Computed values

Task: estimate the r2SCAN meta-GGA result for ordered Mg0.25Cd0.5Zn0.25Te (P3m1, no. 156).
Answer: E_f -0.7 eV per atom

Q: What does HSE12s give for Cu2ZnSnS4 (Pm) (remark: doubtful: it includes the strain energy of another functional's geometry)?
A: The ΔE vs. Pmn21 order is 57.37 meV/atom.

Q: What does rMGGAC give for Fe6SiGe (P4/mmm) (no spin)?
A: The electronic density of states near the Fermi level (within about 0.2 eV) is 1.496 states/eV per atom.

Task: estimate the HSE06+D3(BJ) result for C16H10ZnN4O2 (P-1, no. 2) (under 2 GPa).
Answer: theoretical lowest direct bandgap 3.299 eV and orientationally averaged effective hole mass (harmonic average) 1.792 m_e

Q: What does mBJ give for thortveitite-type Sc2Ge2O7 (C2/m, no. 12)?
A: The optical transition energy (median) is 10.10 eV.

Task: estimate the DFT-LDA result for AuIn3As2S2 (P-4m2, no. 115).
Answer: frequency of the lowest Γ-point optical mode (negative values denote imaginary frequencies) -25.34 cm⁻¹

Q: What does DD-RSH-CAM give for TlNiScF6 (P312)?
A: The largest on-site spin moment is 1.869 μB.

Task: estimate the HSE06 hybrid DFT result for Au5Cu3 (I4mm, no. 107) (under 4 GPa).
Answer: theoretical energy band gap 0.0 eV

Task: estimate the GGA-PBEsol result for Pb2MgSn3S6 (C2/m, no. 12).
Answer: E_f -0.6 eV per atom

Q: What does r2SCAN meta-GGA give for Ti9Al3C2N (P-3m1) (-2.4% biaxial strain in the (10-10) plane)?
A: The mean atomic volume is 14 A^3/atom.

Task: estimate the r2SCAN meta-GGA result for BiPTe (Pnma).
Answer: Debye temperature derived from elastic moduli 171.6 K

Q: What does SevenNet-l3i5 (machine-learned potential) give for Ag3Ni3Al (R3m, no. 160)?
A: The frequency of the lowest Γ-point optical mode (negative values denote imaginary frequencies) is 31.50 cm⁻¹.

Q: What does GGA-PBEsol give for Nb2Co3Al (P4/mmm) (+3% biaxial strain in the (110) plane)?
A: The electronic density of states near the Fermi level (within about 0.2 eV) is 0.896 states/eV per atom, the E(ε) − E(0) is 16.98 meV/atom and the mean biaxial stress (tension positive) is 6.753 GPa.

Task: estimate the GGA-PBEsol result for ZrTaW (Imma, no. 74).
Answer: E_f -0.1 eV per atom

Task: estimate the DFT-LDA result for RuO2 (P4_2/mnm, no. 136) ([100]–[001] shear strain: +6.75%).
Answer: electronic density of states near the Fermi level (within about 0.2 eV) 0.574 states/eV per atom, E(ε) − E(0) 17.01 meV/atom and shearing stress 7.943 GPa

Q: What does r2SCAN meta-GGA give for ordered Hg0.25Mg0.75S0.75Te0.25 (P3m1, no. 156)?
A: The E_f is -1.1 eV per atom.